DFT results

LAK on r2SCAN geometries gives an O atom (bonded to 2 In and 1 Ga; 3.09 Å from the defect) at interstitial H (charge +1; as a hydroxyl; nearest metals Zn at 2.6 Å, Ga at 2.6 Å, Zn at 2.7 Å, In at 2.8 Å and In at 3.2 Å) in InGaZnO$_4$ quenched into the amorphous state at 3 K ps⁻¹ (remark: such values missed their lab check; a learned potential made the glass; includes a lasting rearrangement of the glass) a ¹⁷O QCC (C_Q) of 4.47 MHz.